tantalum metal (Ta) (Im-3m, #229) by DFT-PBE => density of states within about 0.4 eV of the Fermi level 1.311 states/eV per atom
marcasite-type copper diselenide by DFT-PBEsol => density of states within about 0.4 eV of the Fermi level 0.455 states/eV per atom
full-Heusler Co2MnGa by DFT-PBE => density of states within about 0.4 eV of the Fermi level 0.591 states/eV per atom, spin polarisation near the Fermi level 64.34 %, largest spin moment on one atom 2.655 μB; vs lab value: ordered moment 3 μB (L21, for Mn)
Nb3B2 (P4/mbm) by DFT-PBE => density of states within about 0.4 eV of the Fermi level 0.319 states/eV per atom
B2 ruthenium monosilicide, Ru-site Pd (Pd_Ru), 12.5% Pd doping by WC => density of states within about 0.4 eV of the Fermi level 0.363 states/eV per atom
Ti-Nb-Co compound TiNbCo4 (F-43m, #216), Co-site Ni (Ni_Co), substituted fraction x = 1/16 by DFT-PBE => density of states within about 0.4 eV of the Fermi level 1.509 states/eV per atom, spin polarisation near the Fermi level -11.14 %, largest spin moment on one atom 0.465 μB
zirconium titanium nitride ZrTiN2 (C2/m, #12), Zr-site Nb (Nb_Zr), 25% Nb doping by DFT (r2SCAN) => density of states within about 0.4 eV of the Fermi level 0.379 states/eV per atom
Ta6CN2 (P312, #149) by DFT-PBEsol => density of states within about 0.4 eV of the Fermi level 0.308 states/eV per atom